Calculated properties

At the DFT (r2SCAN) level, Bi$_{6}$O$_{8}$S (space group R-3) shows an elastic constant C$_{13}$ of 3.08 GPa, an elastic constant C$_{33}$ of 47.84 GPa, an elastic constant C$_{44}$ of 15.51 GPa and a ν$_{VRH}$ of 0.063. According to DFT (PBEsol), Fe$_{2}$MnNi$_{2}$Pd (space group P4mm) has an elastic constant C$_{13}$ of 159.3 GPa, an elastic constant C$_{33}$ of 276.7 GPa, an elastic constant C$_{44}$ of 118.1 GPa, a highest spin magnetic moment among all atomic sites of 3.369 μ_B, a ν$_{VRH}$ of 0.298 and an aggregate compressional wave velocity V$_{P}$ of 5.635 km s⁻¹. According to DFT (PBEsol), Cs2CaI4 (space group I4/mmm) has an elastic constant C$_{13}$ of 6.11 GPa, an elastic constant C$_{33}$ of 25.01 GPa, an elastic constant C$_{44}$ of 2.53 GPa, a ν$_{VRH}$ of 0.321, an aggregate compressional wave velocity V$_{P}$ of 2.223 km s⁻¹ and a shear sound speed (polycrystalline) of 1.141 km s⁻¹. At the DFT (PBEsol) level, SrRuFeGe2 (space group I-4m2) shows an elastic constant C$_{13}$ of 69.17 GPa, an elastic constant C$_{33}$ of 109.6 GPa, an elastic constant C$_{44}$ of 63.26 GPa, a highest spin magnetic moment among all atomic sites of 1.721 μ_B and a ν$_{VRH}$ of 0.269.